Computed values

Calculations on SrPtIn (Pnma) with vdW-DF-cx yield a density of states within about 0.4 eV of the Fermi level of 0.511 states/eV per atom.
Calculations on Al4Zr2C5 (R-3m) (+1.5% (10-10) biaxial strain, out-of-plane dimension fixed) with r²SCAN yield a density of states within about 0.4 eV of the Fermi level of 0.151 states/eV per atom, an energy relative to the unstrained cell of 7.652 meV/atom and a mean in-plane stress, positive in tension of 6.667 GPa.
With AM05, we obtain for Cu2NI (P-6m2) a density of states within about 0.4 eV of the Fermi level of 0.404 states/eV per atom.
Calculations on Mn3CoNi12 (P4/mmm) with PBEsol yield a density of states within about 0.4 eV of the Fermi level of 1.159 states/eV per atom, a spin polarisation near the Fermi level of -15.75 % and a largest spin moment on one atom of 3.163 μB.
With HISS, we obtain for Ru6Zn5P (Immm) a density of states within about 0.4 eV of the Fermi level of 0.628 states/eV per atom.
Calculations on Ni2Cu4SnSb7 (Pm) with mBEEF yield a density of states within about 0.4 eV of the Fermi level of 0.415 states/eV per atom.
Calculations on Ti3ZrIn2C2 (P-3m1) with optB88-vdW yield a density of states within about 0.4 eV of the Fermi level of 0.395 states/eV per atom.
Calculations on KAuBa2Sb2 (P-6m2) with r²SCAN yield a density of states within about 0.4 eV of the Fermi level of 0.491 states/eV per atom.
With optB88-vdW, we obtain for ZrTaTi2V2Ru2 (P-4m2) a density of states within about 0.4 eV of the Fermi level of 1.127 states/eV per atom and a largest spin moment on one atom of 1.222 μB.
Calculations on LaCe2Fe3Ge9 (Fmm2) (+1.5% (001) biaxial strain, out-of-plane dimension fixed) with r²SCAN yield a density of states within about 0.4 eV of the Fermi level of 1.236 states/eV per atom, an energy relative to the unstrained cell of 6.402 meV/atom and a mean in-plane stress, positive in tension of 3.539 GPa.
Calculations on Ti2SSe3 (Pmm2) with r2SCAN+rVV10 yield a density of states within about 0.4 eV of the Fermi level of 0.426 states/eV per atom.
With r²SCAN, we obtain for SnHg4S5 (P3m1) a density of states within about 0.4 eV of the Fermi level of 0.124 states/eV per atom.